Calculated properties

BLYP run on Ge2Te3, Al_Ge defect (4-fold site) in a sheet, 25% Al finished: electronic density of states near the Fermi level (within about 0.4 eV) = 0.706 states/eV per atom
DFT-PBEsol run on Sc3Pt2Ga3 (P-62m, hexagonal), (10-10) slab, 6.1 Å film finished: specific surface energy = 1.73 J/m²
PET-MAD-S 1.6+D3(BJ) (machine-learned potential) run on ordered Cd0.25Hg0.75Te (R3m, rhombohedral), H_i[0] defect, 32-atom cell, from the pure elements finished: formation energy E_f = 0.83 eV
MS-B86bl run on Y3Pt8Cu (P1, triclinic) finished: electronic density of states near the Fermi level (within about 0.4 eV) = 0.568 states/eV per atom
M05-2X run on Cd4Hg3Te7 (C2, monoclinic) finished: calculated maximum bandgap in the neighbourhood of the Fermi energy = 2.882 eV, calculated HOMO-LUMO energy gap ΔE_HL = 2.882 eV
HISS+SOC run on Y2Sb (P4/nmm, tetragonal), (100) slab, 8.8 Å film finished: calculated E_gap = 0.00 eV
DFT-r2SCAN run on HfTiNiSi2 (I-4m2, tetragonal), (100) slab, 5.7 Å film finished: specific surface energy = 1.75 J/m²
DFT-r2SCAN run on Be2Sn2P2BiSb (P1, triclinic) finished: volume = 24.2 Å3/atom
DFT-PBEsol run on Hf5Ru4In (P4/mmm, tetragonal) finished: volume = 17.5 Å3/atom
PBEsol+D3 run on Ga6AlPAs6 (R3m, rhombohedral), V_Ga[0] defect (site 6 of 6), 42-atom cell, from the pure elements (remark: doubtful: it includes the strain energy of another functional's geometry) finished: formation energy E_f = 3.27 eV
r2SCAN+D3(BJ)-ATM run on Hf2Zr2TaS10 (P-3m1, trigonal) finished: electronic density of states near the Fermi level (within about 0.4 eV) = 0.202 states/eV per atom
DFT-r2SCAN run on Ta5Tl3 (Cmmm) (remark: doubtful: it includes the strain energy of another functional's geometry) finished: formation enthalpy = 0.41 eV atom⁻¹
DFT-r2SCAN run on RaSrBr4 (R-3m, rhombohedral), Y_Sr defect, 1 in 4 finished: total spin moment per cell = 0.995 Bohr magnetons, largest local spin magnetic moment μ_spin = 0.652 Bohr magnetons
DFT-r2SCAN run on Hf4ZrN4 (I4/m, tetragonal), Ti_Hf defect, 1 in 16 finished: a-axis lattice constant = 7.185 Å, lattice constant c = 4.490 Å, ⟨d_NN⟩ (dopant site, 5-fold coordination) = 2.200 Å, volume change per atom = -0.815 %
r2SCAN+rVV10 run on Lu4Zr3O12 (P-1, triclinic), Hf_Zr defect (site 2 of 2), 1 in 6 finished: calculated maximum bandgap in the neighbourhood of the Fermi energy = 4.605 eV, calculated HOMO-LUMO energy gap ΔE_HL = 4.605 eV
BEEF-vdW run on Ru4CuAl5 (P4/mmm, tetragonal), (101) slab, 11.8 Å film (remark: doubtful: it includes the strain energy of another functional's geometry) finished: specific surface energy = 2.62 J/m²
DFT-r2SCAN run on Cd2HgS3 (Cmc2_1, orthorhombic) finished: formation enthalpy = -0.63 eV atom⁻¹
HISS run on Hf2CoAu (P21/m) finished: electronic density of states near the Fermi level (within about 0.2 eV) = 0.427 states/eV per atom
DFT-r2SCAN run on V5MnFe4 (P4/mmm, tetragonal) (remark: doubtful; without LO-TO splitting) finished: maximum zone-center phonon frequency (no LO-TO splitting) = 296 cm-1
HSE12 run on Ga2Al2NP3 (P3m1), (11-20) surface, 9.2 Å film finished: valence band maximum below the vacuum level = 5.99 eV
DFT-HSE06 run on MgNi2Si2 (I4/mmm, tetragonal) finished: electronic density of states near the Fermi level (within about 0.4 eV) = 0.380 states/eV per atom
DFT (LDA) run on kesterite-type Cu2ZnGeTe4, Cr_Cu defect (site 2 of 2), 1 in 8 (remark: doubtful: the moment doesn't fit the electron count, so bands are partly filled on this k-mesh) finished: total spin moment per cell = 4.629 Bohr magnetons, largest local spin magnetic moment μ_spin = 4.277 Bohr magnetons
DFT-HSE06 run on MgZn6Te7 (R3m), Ga substituting for Zn (site 5 of 6), 1 in 18 finished: calculated maximum bandgap in the neighbourhood of the Fermi energy = 1.612 eV, calculated HOMO-LUMO energy gap ΔE_HL = 0.000 eV
DFT-PBEsol run on ZrMn6Sn6 (P6/mmm, hexagonal), In_Sn defect (site 2 of 3), 1 in 18 finished: a-axis lattice constant = 5.316 Å, lattice constant c = 8.841 Å, ⟨d_NN⟩ (dopant site, 6-fold coordination) = 2.730 Å, volume change per atom = -0.015 %